Task: estimate the Stillinger-Weber (force field) result for CdZn₃SeTe₃ in No. 38 (+0.5% biaxial strain in the (010) plane).
Answer: energy difference ΔE with respect to the unstrained lattice 0.399 meV atom⁻¹ and mean in-plane stress σ_∥ (positive = tensile) 0.457 GPa

Q: What does PBEsol give for the magnesium molybdenum nitride MgMoN₂ in No. 194 (+1% uniaxial strain along [0001])?
A: The energy difference ΔE with respect to the unstrained lattice is 1.436 meV atom⁻¹ and the uniaxial tensile stress (negative in compression) is 5.036 GPa.

Q: What does PET-OMat-S (machine-learned potential) give for tetragonal silicon(IV) sulfide (-0.8% biaxial strain in the (001) plane)?
A: The energy difference ΔE with respect to the unstrained lattice is 0.195 meV atom⁻¹ and the mean in-plane stress σ_∥ (positive = tensile) is -0.168 GPa.

Q: What does r²SCAN+rVV10 give for tungsten telluride (WTe₂) in No. 160 (+3% biaxial strain in the (0001) plane, other dimensions held)?
A: The energy difference ΔE with respect to the unstrained lattice is 22.52 meV atom⁻¹ and the mean in-plane stress σ_∥ (positive = tensile) is 4.419 GPa.